SiHCl3 adsorbed on the clean, buckled-dimer Si(100)-p(2×2) surface, intact molecule, surface coverage 0.85 nm^-2; r2SCAN+rVV10 (remark: at best metastable, as a reacted form is lower in r2SCAN+rVV10); energy cost of deforming the surface to its adsorbed geometry 0.01 eV; energy cost of distorting the adsorbate from its free geometry to its adsorbed geometry 0.01 eV; interaction energy of the strained adsorbate and surface in the distortion/interaction analysis -0.44 eV; E_ads,nl (nonlocal dispersion part of the adsorption energy) -0.27 eV; change in zero-point energy upon adsorption 0.01 eV; ω_max of the adsorbate (harmonic) 2311 cm⁻¹
HfBr4 adsorbed on amorphous SiO2 with 2.1 OSiMe3 and 2.1 OH per nm², intact molecule, surface coverage 0.69 nm^-2; r2SCAN+rVV10 (remark: distant slab atoms move, so it may depend on the cell's size; one small patch, and a learned potential made the glass; the surface is metastable, as it has a lower form); energy cost of deforming the surface to its adsorbed geometry 0.68 eV; energy cost of distorting the adsorbate from its free geometry to its adsorbed geometry 1.07 eV; interaction energy of the strained adsorbate and surface in the distortion/interaction analysis -3.15 eV; E_ads,nl (nonlocal dispersion part of the adsorption energy) -0.67 eV; change in zero-point energy upon adsorption 0.02 eV; ω_max of the adsorbate (harmonic) 242 cm⁻¹
Hf(NMe2)4 adsorbed on hydroxylated monoclinic HfO2(-111), with 2.3 terminal OH, 2.3 bridging OH and 2.3 H2O per nm², intact molecule, surface coverage 0.76 nm^-2; r2SCAN+rVV10 (remark: at best metastable, as a reacted form is lower in r2SCAN+rVV10; a bond of the surface opens); energy cost of deforming the surface to its adsorbed geometry 0.84 eV; energy cost of distorting the adsorbate from its free geometry to its adsorbed geometry 1.31 eV; interaction energy of the strained adsorbate and surface in the distortion/interaction analysis -3.87 eV; E_ads,nl (nonlocal dispersion part of the adsorption energy) -1.02 eV
BuOH adsorbed on β-Si3N4(0001) with 6.0 NH2 and 6.0 NH per nm², coverage 0.67 per nm², intact; r2SCAN+rVV10; energy cost of deforming the surface to its adsorbed geometry 0.20 eV; energy cost of distorting the adsorbate from its free geometry to its adsorbed geometry 0.08 eV; interaction energy of the strained adsorbate and surface in the distortion/interaction analysis -0.99 eV; E_ads,nl (nonlocal dispersion part of the adsorption energy) -0.28 eV